Calculated properties

## beta-trisilicon tetranitride [P6$_{3}$/m, no. 176], H at an interstitial site, charge state +1, free-carrier scattering neglected, defect concentration 1 × 10²⁰ cm⁻³, directionally averaged
r2SCAN + T-matrix and Boltzmann transport results
remark: this method missed its lab check on dopants that give free carriers; the defect's scattering is probably a little low; this method makes the pure crystal's conductivity far too high
increase in inverse thermal conductivity at 300 K: 0.76 m K/kW